DFT results

formula  symmetry  theory  remark  energy relative to the composition-weighted average of Fe3Pt4Ni2 and Fe3Pd4Ni2 in their C2/m forms [meV/atom]
Fe3Pd2Pt2Ni2  Cm  OFR2  doubtful: it includes the strain energy of another functional's geometry  -8.009